Simulation summary

LiZr2S4 [C2/m], -3.6% biaxial strain in the (100) plane by DFT-PBEsol -> density of states within about 0.2 eV of the Fermi energy 0.268 states/eV per atom, total energy per atom referenced to zero strain 28.52 meV/atom, mean biaxial stress (tension positive) -6.877 GPa
CSi$_{3}$ [P3m1] by DFT-PBEsol -> average volume per atom 14.5 A^3/atom
berndtite (tin(IV) sulfide) [P$\bar{3}$m1] by PBE+D3(BJ) -> bulk modulus 37 GPa [expt.: bulk modulus 27.9 GPa]
SnWS4 [Imma], +1% biaxial strain in the (001) plane by DFT-PBE -> longest S–neighbour distance in the first coordination sphere 2.696 angstrom, strain along the (001) plane normal -0.640 %
InAlO$_{3}$ [R3c], at the lattice parameters of GaAlO$_{3}$ by DFT-PBEsol -> calculated minimum direct energy gap 2.867 eV
Sc2BiAlO6 [R3] by SevenNet-l3i5 (machine-learned potential) -> formation enthalpy -2.76 eV per atom
RuCoNiSi$_{6}$ [Imm2] by DFT-PBE (remark: doubtful: it includes the strain energy of another functional's geometry) -> formation enthalpy -0.38 eV per atom
CsCl-type CsAu [Pm-3m] by DFT-PBE -> G$_{VRH}$ 7.94 GPa, Young's modulus (Voigt–Reuss–Hill average) 19.53 GPa, elastic modulus C$_{11}$ 19.69 GPa, elastic modulus C$_{12}$ 8.26 GPa, elastic modulus C$_{44}$ 9.90 GPa